Simulation summary

r2SCAN predicts that a Ga_Sn center (site 2 of 2) in TiPd12Sn3 [No. 123] (1 in 6) has a unit-cell parameter a of 3.967 angstrom, a unit-cell parameter c of 15.80 angstrom, a mean dopant-site bond length (CN = 12) of 2.790 angstrom and a per-atom volume change ΔV/V0 of -1.020 %.